Within PBEsol on HSE06 geometries, V_Zn-In_Zn in ZnO (charge +1, spin 1, about Cs symmetry, nucleus: Zn with 4 O at 1.93 to 2.02 Å, 2.02 Å from the atom with the most spin, mean of 2 alike) is found to have a ⁶⁷Zn electric quadrupole coupling e²qQ/h of 8.72 MHz and a site spin magnetisation (Voronoi-cell integration) of 0.019 electrons. Within PBEsol on HSE06 geometries, Zn_Ga-N_O in monoclinic InGaZnO4 (P2/m) (Ga and Zn ordered in rows, charge +3, spin 1/2, on the O site with 1 Ga and 3 In at a mean 2.15 Å, about C1 symmetry, nucleus: Zn with 4 O at 1.88 to 2.07 Å, part of the defect, 2.74 Å from the atom with the most spin) is found to have a ⁶⁷Zn electric quadrupole coupling e²qQ/h of -28.7 MHz and a site spin magnetisation (Voronoi-cell integration) of 0.006 electrons.